| formula | symmetry | case | theory | remark | result |
|---|---|---|---|---|---|
| NaCl-type AmP | - | (110)-oriented surface, thickness t = 11.9 Å | r2SCAN | - | electronic density of states near the Fermi level (within about 0.2 eV) 1.359 states/eV per atom; spin polarisation in the vicinity of the Fermi level 98.93 %; largest local spin magnetic moment μ_spin 6.439 Bohr magnetons |
| BaIr2As2 | I4/mmm | (100) surface, 4.0 Å film | optB88-vdW | - | electronic density of states near the Fermi level (within about 0.2 eV) 0.920 states/eV per atom |
| Co | R3̄m | (0001)-oriented surface, thickness t = 6.7 Å | r2SCAN+rVV10 | - | electronic density of states near the Fermi level (within about 0.2 eV) 0.777 states/eV per atom; largest local spin magnetic moment μ_spin 2.114 Bohr magnetons |
| Mg3La2Co2 | C2/m | (100) surface, 9.9 Å film | PBEsol | - | electronic density of states near the Fermi level (within about 0.2 eV) 0.845 states/eV per atom; spin polarisation in the vicinity of the Fermi level 5.16 %; largest local spin magnetic moment μ_spin 0.160 Bohr magnetons |
| Hf₂Ni₄ZnGa | P3̄m1 | (112̄0)-oriented surface, thickness t = 10.1 Å | HSE06 | - | electronic density of states near the Fermi level (within about 0.2 eV) 0.451 states/eV per atom |
| V₂Fe₃Al | - | (101)-oriented film, approx. thickness: 11 Å, orientation: {310} (parent cubic basis), substitution: Cu for outermost Fe | r2SCAN | doubtful: the cell isn't fully relaxed | electronic density of states near the Fermi level (within about 0.2 eV) 0.728 states/eV per atom; spin polarisation in the vicinity of the Fermi level 5.64 %; largest local spin magnetic moment μ_spin 2.690 Bohr magnetons |
| AgAuSn | F4̄3m | - | mBEEF | - | electronic density of states near the Fermi level (within about 0.2 eV) 0.366 states/eV per atom; mean carrier speed at the Fermi energy 11.23 10⁵ m/s |
| LaY₄Au₅ | P4/mmm | - | PBEsol | - | electronic density of states near the Fermi level (within about 0.2 eV) 0.677 states/eV per atom; Hill shear modulus 32.23 GPa; Young's modulus E in the Hill approximation 86.56 GPa; c11 132.8 GPa; c12 68.41 GPa; c13 73.30 GPa |
| TaZn₈ | I4/mmm | - | MS-B86bl | - | electronic density of states near the Fermi level (within about 0.2 eV) 0.387 states/eV per atom |
| D1a MoNi₄ | - | (100)-oriented surface, thickness t = 5.7 Å | PBEsol | - | electronic density of states near the Fermi level (within about 0.2 eV) 1.345 states/eV per atom |
| LaPdMnGe₂ | I4̄m2 | - | HISS | - | electronic density of states near the Fermi level (within about 0.2 eV) 0.219 states/eV per atom; spin polarisation in the vicinity of the Fermi level 23.05 %; largest local spin magnetic moment μ_spin 4.260 Bohr magnetons |
| Sc₂NiIn₂Sn₄ | Cmmm | (100)-oriented surface, thickness t = 8.5 Å | SG4 | - | electronic density of states near the Fermi level (within about 0.2 eV) 0.677 states/eV per atom |
| Sr₂MgPt₂Sn₃ | Cm | (010)-oriented surface, thickness t = 8.8 Å | vdW-DF3-opt1 | - | electronic density of states near the Fermi level (within about 0.2 eV) 0.457 states/eV per atom |
| Cr₈Co | I4/mmm | (100)-oriented surface, thickness t = 8.4 Å | r2SCAN | doubtful | electronic density of states near the Fermi level (within about 0.2 eV) 0.813 states/eV per atom; spin polarisation in the vicinity of the Fermi level 57.14 %; largest local spin magnetic moment μ_spin 3.320 Bohr magnetons |
| Hf₃TiIn | Cmcm | (001)-oriented surface, thickness t = 6.5 Å | r2SCAN+SOC | - | electronic density of states near the Fermi level (within about 0.2 eV) 1.093 states/eV per atom |
| BaPtGa₃ | I4mm | - | HSE06 | - | electronic density of states near the Fermi level (within about 0.2 eV) 0.410 states/eV per atom |